Computed values

When Sc2Fe3Ge4 in Fmmm is calculated with r²SCAN, the dNN(Fe–Ge) is 2.46 Å and the dNN(Sc–Ge) is 2.84 Å.
We ran r2SCAN shifted to the HSE06 gap on cadmium diphosphide in P2_1/c and found that its computed optical absorption onset relative to Eg is 0.08 eV, its direct absorption onset at α = 10 μm⁻¹ is 2.91 eV, its absorption coefficient at 589 nm from direct transitions is 3.7 per μm and its limiting efficiency of a 0.5-micrometre-thick solar cell based on the direct absorption spectrum is 29.6 %.
We ran r²SCAN on Sr5Ga2Al3Sn in P-6m2 and found that its occupation n_4s per Ga atom is 1.4, its Ga 4s-band center vs. EF (occupied states) is -5.72 eV, its occupation n_4p per Ga atom is 2.9, its Ga 4p-band center vs. EF (occupied states) is -1.85 eV, its occupation n_3p per Al atom is 2.5 and its Al 3p-band center vs. EF (occupied states) is -2.78 eV.
When KFeP in P4/nmm is calculated with r2SCAN+rVV10, the Vzz at the P nucleus is 1.29 ×10²¹ V/m² and the EFG asymmetry parameter η at the P site is 0.77.